formula, symmetry, functional, calculated bandgap energy [eV]
tetragonal Mg2Sn5, "P4/mbm, tetragonal", r2SCAN, 0.00